- RbSbF6 (Cmcm): GGA-PBE formation energy -2.54 eV/atom
- La3BiSe3 (Cc, #9): r2SCAN+rVV10 formation energy -2.04 eV/atom
- Cs3AuPb4 (Pmmn, #59): r2SCAN+rVV10 formation energy -0.37 eV/atom
- β-V2O(PO4) (I4_1/amd, #141): r2SCAN+U formation energy -2.52 eV/atom
- K2Au15Pb2 (R-3m, #166): r²SCAN formation energy -0.14 eV/atom
- LaTiNbO6 (C2, #5): r²SCAN formation energy -3.38 eV/atom
- Ba2HgAs2 (Cmce): r2SCAN+rVV10 formation energy -1.03 eV/atom
- dithallium telluride (Fm-3m, #225): r2SCAN+rVV10 formation energy -0.21 eV/atom [measured: Tl2Te (C2/c): formation enthalpy = -92 kJ/mol (298 K)]
- CaO6 (Pmm2, #25): r²SCAN formation energy -0.67 eV/atom
- Cs2MgCl4 (Pnma, #62): r2SCAN+rVV10 formation energy -2.32 eV/atom
- Sc2TiO5 (Cc): r2SCAN+rVV10 formation energy -3.69 eV/atom
- RbErZnTe3 (Cmcm, #63): r²SCAN formation energy -1.28 eV/atom
- NaOH (I4/mmm): r2SCAN+rVV10 formation energy -1.39 eV/atom [measured: NaOH (crystalline II): formation enthalpy = -101.99 kcal/mol (298 K)]
- CuHgSCl (Pbam, #55): r2SCAN+rVV10 formation energy -0.52 eV/atom
- Fr2PdBr4 (Cmce, #64): r2SCAN+rVV10 formation energy -1.35 eV/atom
- Mg3Fe2H14 (P-4, #81), no spin: r²SCAN formation energy -0.12 eV/atom
- Li2Zr5N7 (R3m, #160): r²SCAN formation energy -1.60 eV/atom
- Rb3As7 (R3m, #160): HSEsol formation energy -0.32 eV/atom
- LiMnCrF6 (P-31c, #163): r2SCAN+U formation energy -3.08 eV/atom
- MgCoAl5 (P4/mmm, #123): r²SCAN formation energy -0.17 eV/atom
- HgNiF6 (R-3m, #166): r²SCAN formation energy -1.65 eV/atom
- K2NiCoCl6 (P21/c): r2SCAN+U+rVV10 formation energy -1.52 eV/atom
- H5BNCl (Cmc2_1, #36): r2SCAN+rVV10 formation energy -0.54 eV/atom
- Cs2VCl6 (I4/mmm): r2SCAN+U+rVV10 formation energy -1.83 eV/atom
- CsMoSe2 (Cmmm): r²SCAN formation energy -0.82 eV/atom
- NbV2O6 (Pmn2_1, #31): PBE+U formation energy -2.68 eV/atom
- Tl2MgO4 (Fd-3m): r²SCAN formation energy -1.32 eV/atom
- Ba3Mg2Cd4Zn6 (I4/mmm): r²SCAN formation energy -0.21 eV/atom
- BaHgF4 (I4_1/amd, #141): r2SCAN+rVV10 formation energy -2.90 eV/atom
- MnZrF6 (P63/mmc): r²SCAN formation energy -3.58 eV/atom
- Ag2HgS2 (C2/m, #12): r2SCAN+D4 formation energy -0.17 eV/atom
- Tl2Zr(BO3)2 (R-3m, #166): r2SCAN+rVV10 formation energy -2.48 eV/atom